First-principles data

At the r²SCAN on r²SCAN+rVV10 geometries level, Gd dopant on the Hf site at the 180° (010) domain wall in orthorhombic Pca2_1 Hf<sub>0.5</sub>Zr<sub>0.5</sub>O<sub>2</sub> (tetragonal pattern preserved, polar layers aligned, layered cation ordering alternating along c, charge state -1, defect at (0, 0, 0) in the nonpolar parent cell, one defect per 53 Å² of wall area, wall motion with O remaining inside its cation tetrahedron) (remark: not checked against measurements) shows a ΔE‡ for motion of the undefected domain wall, same area of wall of 0.158 eV.
According to r²SCAN+rVV10, NaCl-type Al<sub>0.75</sub>Sc<sub>0.25</sub>N with Gd substituting 12.5% of the cations (cell and ions relaxed to zero stress, single Al<sub>30</sub>Sc<sub>12</sub>Gd<sub>6</sub>N<sub>48</sub> SQS cell) has a Q<sub>Bader</sub>(Al), mean of 2.51 e, a Q<sub>Bader</sub>(Sc), mean of 1.89 e, a Q<sub>Bader</sub>(Gd), mean of 1.87 e and a Q<sub>Bader</sub>(N), mean of -2.27 e.
According to PBE0-D3(BJ)//ωB97X-D3(BJ), the gas-phase dissociative ionization e⁻ + GaMe2Et → GaMe2 + C2H5⁺ + 2 e⁻ (remark: not checked against measurements) has an E<sub>th</sub> (thermochemical, 0 K) of 11.05 eV.
At the B2GP-PLYP-D3(BJ)//ωB97X-D3(BJ) level, gaseous Mo(EtCp) (name: (ethylcyclopentadienyl)molybdenum) (remark: not checked against measurements) shows an adiabatic ionisation energy to the rearranged cation of 5.37 eV, an electron affinity at the fixed neutral geometry of 0.78 eV, an electron affinity (adiabatic) of 0.95 eV and an anion VDE of 1.04 eV.
At the HSE06 ΔSCF level, a Zn atom (bonded to 4 O at 1.93 to 2.21 Å; 0.9 Å into the amorphous HfO2 from the interface) in a stack of bilayer of a-HfO<sub>2</sub> on top of a-InGa<sub>3</sub>Zn<sub>2</sub>O<sub>8</sub> (remark: atoms' shifts narrowly missed their lab check; one small model of the interface; includes this model's interface dipole) shows a Zn 2p core-level shift with respect to the mean binding energy in the a-InGa<sub>3</sub>Zn<sub>2</sub>O<sub>8</sub> interior of -0.24 eV.
At the transition-state theory on r²SCAN+rVV10 level, the etch step (*O)SiF3 + HF(g) → *OH + SiF4(g) (HF breaking the last Si-O back bond; once the site has reacted with 2 HF) on amorphous SiO<sub>2</sub> with 1.4 × 10¹⁴ free OH groups/cm² (scission of the 1.59 Å bond at the Si with starting bonds Si-F 1.56, 1.57, 1.58 Å and Si-O 1.59 Å, in-plane cell area 1.45 nm²) (remark: this method missed its lab check on barriers; one patch of a glass that a learned potential made; one site of one small amorphous model; the surface is metastable, as it has a lower form) shows a log10(r/s⁻¹) for barrier crossing per vacant site from the gas at 1 Torr and 25 °C of -6.2, a log10(r/s⁻¹) for barrier crossing per vacant site from the gas at 1 Torr and 250 °C of -2.5, a log10(r/s⁻¹) for barrier crossing per vacant site from the gas at 1 Torr and 600 °C of -0.4, a common logarithm of the rate coefficient in s⁻¹ for crossing the barrier from the adsorbed state at 25 °C of -4.6, a common logarithm of the rate coefficient in s⁻¹ for crossing the barrier from the adsorbed state at 250 °C of 3.0 and a common logarithm of the rate coefficient in s⁻¹ for crossing the barrier from the adsorbed state at 600 °C of 7.1.
At the HSE06 on r²SCAN geometries level, a Ga atom (bonded to 4 O and 1 H; to 5 O without the defect; 1.70 Å from the defect) at an O vacancy holding one H (charge -1; as H on metal; the missing O was bonded to 2 In and 2 Ga; nearest metals Ga at 2.0 Å, In at 2.1 Å, In at 2.2 Å, Ga at 2.2 Å and In at 3.5 Å) in amorphous In-Ga-Zn oxide (In:Ga:Zn = 3:2:1) (remark: such values missed their lab check; a learned potential made the glass; metals trap two of the electrons, and in HSE06 such forms are almost never as stable as charge +1) shows a gallium-71 quadrupolar coupling C_Q of -9.9 MHz.
According to ωB97X-D3(BJ), the gas-phase formation of MoHCl<sub>3</sub> and SiHCl<sub>3</sub> from MoCl<sub>4</sub> and SiH<sub>2</sub>Cl<sub>2</sub> via ligand exchange has a Mo–H internuclear separation for the new bond in the first-listed product of 1.65 angstrom, a MBO(Mo–H) for the new bond in the first product of 0.98, a Hirshfeld charge of Mo in the first product of 0.57 e, a Si–Cl internuclear separation for the new bond in the second-listed product of 2.03 angstrom, a Mayer bond order of the new Si-Cl bond in the second product of 1.22 and a net charge on Si in the second product from Hirshfeld population analysis of 0.35 e.
According to LDA, w-AlN:Lu with Lu at 4.17% of cation sites (cell and ions relaxed to zero stress, single Al<sub>46</sub>Lu<sub>2</sub>N<sub>48</sub> SQS cell) (remark: the same calculation in r2SCAN+rVV10 missed its lab check) has an electromechanical coupling coefficient k_t² of 8.9 %.
According to r²SCAN+rVV10, one He atom in ZrSiO<sub>4</sub> with an amorphous structure (deepest energy well in a single cell, centered 2.71 Å from the closest atom of the undisturbed matrix, with a closest contact of 2.72 Å between He and O) (remark: not checked against measurements; a learned potential made the glass) has an E(host + dissolved gas) − E(host) − E(free gas) of 0.02 eV and a ΔZPE of dissolution of 0.04 eV.
According to r²SCAN+rVV10, the etch step *Cu + *F → CuF(g) (the Cu is an adatom, and takes F from the terrace) on Cu(100) bearing 1.0 terrace F per nm² (1.01 nm² surface cell) has a ΔZPE‡ of -0.02 eV and a ZPE correction to the reaction energy with products fully separated of -0.03 eV.
At the r²SCAN level, an O atom (bonded to 2 In, 1 Ga and 1 Zn; 2.33 Å from the defect) at an O vacancy (charge +2; the missing O was bonded to 2 In, 1 Ga and 1 Zn; nearest metals Zn at 2.0 Å, In at 2.2 Å, Ga at 2.3 Å, In at 2.6 Å and Zn at 3.1 Å) in a-In–Ga–Zn–O with cation ratio In:Ga:Zn = 4:2:3 (remark: such values missed their lab check; a learned potential made the glass) shows a ¹⁷O C_Q of -2.95 MHz and an EFG asymmetry parameter η of 0.34.
At the HSE06 ΔSCF on r²SCAN+rVV10 geometries level, an N atom (in C8H25N4Zr; bonded to H, 2 C and Zr) of reacted Zr(NMe2)4 (turned into C8H25N4Zr (with H from the slab, on Ga and O)) on InGaZnO<sub>4</sub> (amorphous, 6.9 surface OH per nm²) (adsorbed at an areal density of 0.86/nm²) (remark: its lab check passed, but had no case like this; one small patch, and a learned potential made the glass; the surface is metastable, as it has a lower form; other products may be lower) shows a N 1s core-level binding energy (CLBE, from the surface's pre-adsorption vacuum level, aligned to one measured peak) of 404.95 eV.
According to r²SCAN+rVV10, CO on defective single-layer MoS<sub>2</sub> (unsupported), with 1 in 16 S sites of the top S layer vacant (molecularly adsorbed at 0.72 per nm²) (remark: not fully relaxed) has a sum of the net atomic Bader charges over the adsorbate of -0.60 e, an E<sub>vac</sub>(after adsorption) − E<sub>vac</sub>(before adsorption) of 0.10 eV and a magnitude of the net Hirshfeld spin moment on the adsorbate of 0.61 Bohr magnetons.
According to scalar-relativistic CCSD(T), an isolated system of one neutral copper atom and one neutral rhenium atom (lowest electronic state found, head-on collision, vs. center-of-mass energy) (remark: not checked against measurements; lacks spin-orbit coupling, which matters here; less sure, as one determinant describes the pair poorly) has a minimum interatomic separation R<sub>min</sub> in a collision at 10 eV of 1.591 angstrom and a minimum interatomic separation R<sub>min</sub> in a collision at 100 eV of 1.086 angstrom.
According to r²SCAN, H interstitial in a TiN(111)/amorphous HfO<sub>2</sub>/TiN(111) stack containing 5.2 additional O per nm² (at interface 1, 8.9 Å from the electrode's outer plane, in amorphous HfO<sub>2</sub>, 8.6×10¹³ per cm²) (remark: one site in one model; the defect moves or rebonds away from this site; includes a wider rearrangement of the stack; only one void was searched; not checked against measurements) has an E<sub>f</sub>(E<sub>F</sub>,electrode) relative to molecular H<sub>2</sub> of -2.04 eV.